First-principles data

Crystal & Symmetry & System & Functional & Volume per atom [Å³/atom] \\
\hline
rhombohedral Zn$_{3}$Al & R$\bar{3}$m & +1.5% biaxial strain in the (0001) plane & r²SCAN & 15.1 \\